Ag2MnGeTe4 (I-42m) / r2SCAN+rVV10 / vibrational Helmholtz free energy at 50 K: 19 meV per atom / vibrational Helmholtz free energy at 100 K: 11 meV per atom / vibrational Helmholtz free energy at 200 K: -20 meV per atom / vibrational Helmholtz free energy at 298 K: -62 meV per atom / vibrational Helmholtz free energy at 600 K: -234 meV per atom / vibrational Helmholtz free energy at 1000 K: -523 meV per atom
BaGeTeO6 (P312) / r2SCAN / vibrational Helmholtz free energy at 50 K: 71 meV per atom / vibrational Helmholtz free energy at 100 K: 70 meV per atom / vibrational Helmholtz free energy at 200 K: 60 meV per atom / vibrational Helmholtz free energy at 298 K: 44 meV per atom / vibrational Helmholtz free energy at 600 K: -41 meV per atom / vibrational Helmholtz free energy at 1000 K: -208 meV per atom
BiGaAlSe₄ (P4/nnc, #126) / r2SCAN+rVV10 / vibrational Helmholtz free energy at 50 K: 29 meV per atom / vibrational Helmholtz free energy at 100 K: 24 meV per atom / vibrational Helmholtz free energy at 200 K: 1 meV per atom / vibrational Helmholtz free energy at 298 K: -32 meV per atom / vibrational Helmholtz free energy at 600 K: -178 meV per atom / vibrational Helmholtz free energy at 1000 K: -430 meV per atom
Ba₅Au₂O₈ (I4/mmm, #139) / r2SCAN / vibrational Helmholtz free energy at 50 K: 44 meV per atom / vibrational Helmholtz free energy at 100 K: 40 meV per atom / vibrational Helmholtz free energy at 200 K: 24 meV per atom / vibrational Helmholtz free energy at 298 K: -3 meV per atom / vibrational Helmholtz free energy at 600 K: -123 meV per atom / vibrational Helmholtz free energy at 1000 K: -340 meV per atom
gamma-In₂Se₃ / r2SCAN+rVV10 / vibrational Helmholtz free energy at 50 K: 23 meV per atom / vibrational Helmholtz free energy at 100 K: 17 meV per atom / vibrational Helmholtz free energy at 200 K: -9 meV per atom / vibrational Helmholtz free energy at 298 K: -47 meV per atom / vibrational Helmholtz free energy at 600 K: -205 meV per atom / vibrational Helmholtz free energy at 1000 K: -475 meV per atom
MgMnSbO₆ (P3̄1c, #163) / r2SCAN+U / vibrational Helmholtz free energy at 50 K: 71 meV per atom / vibrational Helmholtz free energy at 100 K: 70 meV per atom / vibrational Helmholtz free energy at 200 K: 62 meV per atom / vibrational Helmholtz free energy at 298 K: 48 meV per atom / vibrational Helmholtz free energy at 600 K: -30 meV per atom / vibrational Helmholtz free energy at 1000 K: -189 meV per atom
black dioptase (CuSiO₃) / r2SCAN / vibrational Helmholtz free energy at 50 K: 88 meV per atom / vibrational Helmholtz free energy at 100 K: 87 meV per atom / vibrational Helmholtz free energy at 200 K: 80 meV per atom / vibrational Helmholtz free energy at 298 K: 66 meV per atom / vibrational Helmholtz free energy at 600 K: -7 meV per atom / vibrational Helmholtz free energy at 1000 K: -156 meV per atom
CO2 (P42/mnm) / r2SCAN+rVV10 / vibrational Helmholtz free energy at 50 K: 115 meV per atom / vibrational Helmholtz free energy at 100 K: 111 meV per atom / vibrational Helmholtz free energy at 200 K: 95 meV per atom / vibrational Helmholtz free energy at 298 K: 73 meV per atom / vibrational Helmholtz free energy at 600 K: -28 meV per atom / vibrational Helmholtz free energy at 1000 K: -209 meV per atom
Ba₂HBr₂F (P4̄m2, #115) / r2SCAN+rVV10 / vibrational Helmholtz free energy at 50 K: 43 meV per atom / vibrational Helmholtz free energy at 100 K: 38 meV per atom / vibrational Helmholtz free energy at 200 K: 15 meV per atom / vibrational Helmholtz free energy at 298 K: -17 meV per atom / vibrational Helmholtz free energy at 600 K: -155 meV per atom / vibrational Helmholtz free energy at 1000 K: -394 meV per atom
Li₈SnO₆ (R3̄, #148) / r2SCAN / vibrational Helmholtz free energy at 50 K: 77 meV per atom / vibrational Helmholtz free energy at 100 K: 76 meV per atom / vibrational Helmholtz free energy at 200 K: 71 meV per atom / vibrational Helmholtz free energy at 298 K: 60 meV per atom / vibrational Helmholtz free energy at 600 K: -9 meV per atom / vibrational Helmholtz free energy at 1000 K: -155 meV per atom
Cu₃B₇O₁₃Br (F4̄3c, #219) / r2SCAN / vibrational Helmholtz free energy at 50 K: 113 meV per atom / vibrational Helmholtz free energy at 100 K: 112 meV per atom / vibrational Helmholtz free energy at 200 K: 106 meV per atom / vibrational Helmholtz free energy at 298 K: 96 meV per atom / vibrational Helmholtz free energy at 600 K: 37 meV per atom / vibrational Helmholtz free energy at 1000 K: -89 meV per atom
SbBO₄ (I4₁/amd, #141) / r2SCAN / vibrational Helmholtz free energy at 50 K: 99 meV per atom / vibrational Helmholtz free energy at 100 K: 99 meV per atom / vibrational Helmholtz free energy at 200 K: 94 meV per atom / vibrational Helmholtz free energy at 298 K: 85 meV per atom / vibrational Helmholtz free energy at 600 K: 26 meV per atom / vibrational Helmholtz free energy at 1000 K: -103 meV per atom